Simulation summary

* Hf2 In1 N1 in P6_3/mmc: r2SCAN ρλ along the worst axis 17.6 ×10⁻¹⁶ Ω m²
* Cu3 Mg4 Pd1 in P4/mmm: r2SCAN number of electrons in occupied 4d states per Pd atom 9.7, centre of gravity of the occupied Pd 4d states with respect to the Fermi energy -3.31 eV, number of electrons in occupied 3d states per Cu atom 9.9, centre of gravity of the occupied Cu 3d states with respect to the Fermi energy -3.11 eV
* CaRhZn in Imma: r2SCAN unscreened Drude plasma energy 3.86 eV, lowest of the three principal unscreened plasma energies 3.06 eV, energy of the lowest-lying plasmon 11.04 eV, localized surface plasmon resonance quality factor −ε1/ε2 at 633 nm 0.42, solar-weighted absorptance of an optically thick sample 39 %, visible light transmittance of a 10 nm film 31 %
* CaNi5As2 in Immm: r2SCAN elastic constant C44 35.0 GPa, elastic constant C55 76.6 GPa, elastic constant C66 55.2 GPa